{"formula": "bare, unpassivated (100) TiN", "case": "Br atom (in Br3Si; bonded to Si) of reacted SiBr4 (split into Br3Si (on Ti) and Br (on Ti)), adsorbate coverage of 0.86 per nm²", "xc": "PBEsol ΔSCF on r2SCAN+rVV10 geometries", "remark": "its lab check passed, but had no case like this; other products may be lower; a charge-transfer final state, so the main line may lie higher", "core-level Br 3d5/2 binding energy (from the Fermi level, calibrated to one measured line) [eV]": 69.71}
{"formula": "pristine (001) facet of C54-type TiSi2", "case": "Br atom (bonded to Ti, and to Ti of the surface; Br-Ti 2.87 Å, Br-surface Ti 2.71 Å; one of 2 alike) of intact adsorbed TiBr4, adsorbate coverage of 0.64 per nm²", "xc": "r2SCAN ΔSCF on r2SCAN+rVV10 geometries", "remark": "its lab check passed, but had no case like this; the thin slab distorts; the surface is metastable, as it has a lower form; partly dissociated, with a bond stretched by over 18%", "core-level Br 3d5/2 binding energy (from the Fermi level, calibrated to one measured line) [eV]": 68.96}
{"formula": "OH-terminated anatase TiO2(001) (4.7 terminal OH nm⁻²)", "case": "Br atom (in Br3Ti; bonded to Ti; one of 2 alike) of the adsorbed product of the step O-H* + TiBr4 → O-TiBr3* + HBr, adsorbate coverage of 0.78 per nm²", "xc": "r2SCAN ΔSCF on r2SCAN+rVV10 geometries", "remark": "its lab check passed, but had no case like this; the real surface's full reconstruction is left out; the product may have lower forms", "core-level Br 3d5/2 binding energy (from the vacuum level of the adsorbate-free surface, calibrated to one measured line) [eV]": 73.98}
{"formula": "Ru(0001) with a quarter monolayer of atomic oxygen adsorbed at hcp hollows in a (2×2) arrangement", "case": "Br atom (in Br3Ti; bonded to Ti) of reacted TiBr4 (split into Br3Ti (on O and Ru) and Br (on Ru)), adsorbate coverage of 0.99 per nm²", "xc": "RPBE ΔSCF on r2SCAN+rVV10 geometries", "remark": "its lab check passed, but had no case like this; other products may be lower", "core-level Br 3d5/2 binding energy (from the Fermi level, calibrated to one measured line) [eV]": 68.32}
{"formula": "OH/H-terminated Si(100)-(2×1) (one of each per dimer, all OH on the same side of the dimer row)", "case": "Br atom (bonded to Ti; one of 4 alike) of intact adsorbed TiBr4, adsorbate coverage of 0.85 per nm²", "xc": "r2SCAN ΔSCF on r2SCAN+rVV10 geometries", "remark": "its lab check passed, but had no case like this; the surface is metastable, as it has a lower form; less sure, as electrons probably drifted into a level that the hole pulls down", "core-level Br 3d5/2 binding energy (from the vacuum level of the adsorbate-free surface, calibrated to one measured line) [eV]": 73.77}